Calculated properties

Q: What does r2SCAN+rVV10//rev-vdW-DF2 give for a layer of adsorbed OH on aluminum-terminated NiAl (100) (slab area 1.0 × 10⁻¹⁴ cm² per cell) (remark: not checked against measurements; the surface itself rearranges; at best metastable in rev-vdW-DF2)?
A: The average formation energy per adsorbate at a coverage of 18.1 nm⁻², relative to gas-phase H₂O and H₂ is -1.33 eV.

Task: estimate the RPBE//rev-vdW-DF2 result for surface-bound NH₂ on the (100) facet of iridium (slab area 1.19 × 10⁻¹⁴ cm² per cell).
Answer: average formation energy per adsorbate at a coverage of 10.1 nm⁻², relative to gas-phase NH₃ and H₂ 0.11 eV, average formation energy per adsorbate at a coverage of 11.8 nm⁻², relative to gas-phase NH₃ and H₂ 0.29 eV and average formation energy per adsorbate at a coverage of 13.4 nm⁻², relative to gas-phase NH₃ and H₂ 0.44 eV